GAM predicts that F18 Ge1 Sn2 Sr3 (space group R32) has a calculated band gap of 5.35 eV. r²SCAN gives a neutral vacant Ti site (VTi) (site 1 of 2) in As1 C2 Si1 Ti4 (space group P-6m2) (32-atom host supercell, chemical potentials taken from the elemental phases) a defect formation energy of 4.68 eV. r2SCAN+D3(BJ) predicts that an isolated sheet of Bi1 Sb3 Se4 Te2 (space group Cm) (3-layer slab) has a mean nearest-neighbour distance of 2.825 Å, an out-of-plane distance between the outermost atoms of 27.14 Å and an average spacing between neighboring layers of 9.956 Å. r²SCAN gives a substitutional S impurity at the O site (SO) (site 1 of 3) in hexagonal perovskite Ba<sub>5</sub>Ta<sub>4</sub>O<sub>15</sub> (site fraction 1/15) a ΔE<sub>sub</sub> of 3.79 eV.